| formula | system | functional | remark | result |
|---|---|---|---|---|
| Ru (0001), bare | reaction Si(NCO)4 → Si(NCO)3* + NCO* at a full inhibitor layer of (dimethylamino)trimethylsilane (bound by SiMe3(NMe2) → SiC5H14N* + ½ H2; 1.9 per nm²), less one molecule per cell,, 1.57 nm² supercell | r2SCAN+rVV10 | not checked against measurements; an unconfirmed saddle | transition-state energy (relative to the separated reactants) -2.11 eV; activation barrier (from the adsorbed state) 1.52 eV; shift of the transition-state energy by the inhibitor (inhibited less uninhibited surface, each at its best site) -0.24 eV |
| bare TiN(100) surface | reaction [C4H9S]* + Ru(acac)2(CO)2 → [C4H9S]Ru(acac)2(CO)* + CO (Ru(acac)2(CO)2 = bis(acetylacetonato)dicarbonylruthenium) at a full inhibitor layer of butanethiol (bound by BuSH → C4H9S* + ½ H2; 5.6 per nm²), 1.78 nm² supercell | r2SCAN+rVV10 | not checked against measurements; from a constrained structure, not a true saddle; the reference layer relaxed to a lower form | transition-state energy (relative to the separated reactants) 6.05 eV; activation barrier (from the adsorbed state) 6.52 eV |
| amorphous MoO3 with 4.1 OH per nm² (a model of molybdenum's native oxide) | reaction [C5H4N]H* + Hf(NMe2)4 → [C5H4N]Hf(NMe2)3* + HNMe2 (Hf(NMe2)4 = tetrakis(dimethylamido)hafnium) at a full inhibitor layer of pyridine (bound by pyridine → C5H4N* + H*; 2.0 per nm²), 1.46 nm² cell | optB88-vdW//r2SCAN+rVV10 | not checked against measurements; from a constrained structure, not a true saddle; its electronic state is in doubt; one patch of a glass that a learned potential made | transition-state energy (relative to the separated reactants) -1.20 eV; activation barrier (from the adsorbed state) 0.12 eV |
| amorphous SiO2 with 4.1×10¹⁴ OH/cm² | reaction RuCpEt(CO)2 → Ru(C5H5)Et(CO)* + CO (RuCpEt(CO)2 = dicarbonyl(cyclopentadienyl)(ethyl)ruthenium) at a full inhibitor layer of bis(dimethylamino)dimethylsilane (bound by SiMe2(NMe2)2 + H* → SiC4H12N* + C2H7N; 2.1 per nm²), 1.45 nm² supercell | optB88-vdW//r2SCAN+rVV10 | not checked against measurements; from a constrained structure, not a true saddle; one patch of a glass that a learned potential made; the slab has a lower form | transition-state energy (relative to the separated reactants) 1.79 eV; activation barrier (from the adsorbed state) 2.80 eV; shift of the transition-state energy by the inhibitor (inhibited less uninhibited surface, each at its best site) 0.76 eV |